First-principles data

## Pd3NiSi4 (space group Pm), Ge substituting for Si (site 2 of 4), 1 in 16
r2SCAN meta-GGA results
a: 5.529 Å
b lattice parameter: 3.391 Å
c lattice constant: 6.041 Å
mean distance between the dopant and its 8 nearest neighbours: 2.600 Å
volume change per atom: 0.599 %

## TaCr3Al2C2 (space group #156)
r2SCAN meta-GGA results
D(E) averaged from about 0.4 eV below to about 0.4 eV above EF: 0.674 states/eV per atom

## CsKUBr6 (space group #216)
PBEsol+U results
remark: doubtful: it includes the strain energy of another functional's geometry
mixing energy relative to Cs2UBr6 and K2UBr6 in the Fm-3m structure: 1.301 meV atom⁻¹

## V3W3Cr2 (space group #71), (010) surface plane, film thickness 4.3 Å
r2SCAN meta-GGA results
D(E) averaged from about 0.2 eV below to about 0.2 eV above EF: 1.358 states/eV per atom

## Y3NbFe8 (space group #8), neutral Y vacancy (next to 12 Fe, 3 Nb and 1 Y), simulation box of 36 atoms
r2SCAN+rVV10 results
D(E) averaged from about 0.4 eV below to about 0.4 eV above EF: 0.794 states/eV per atom
spin polarisation in the vicinity of the Fermi level: -52.18 %
total spin moment per cell: 43.71 μB
largest on-site spin moment: 2.655 μB

## AlBN2 (space group #7), (010) surface plane, film thickness 16.9 Å
SevenNet-0 (machine-learned potential) results
surface energy γ: 1.83 J/m²

## TiSn2PtSe8 (space group #156), neutral Sn vacancy (site 2 of 2), simulation box of 36 atoms
PBEsol+DMFT results
max. long-lived d moment (PM state): 0.060 μB
largest instantaneous d-electron local moment: 1.440 μB

## CdSnAsSb (space group #24)
r2SCAN meta-GGA results
a: 6.319 Å
b lattice parameter: 6.386 Å
c lattice constant: 12.53 Å
mass density: 5.621 g/cm3
mean distance to the closest neighbouring atom: 2.703 Å
average distance from Sn to its 4 nearest neighbors: 2.734 Å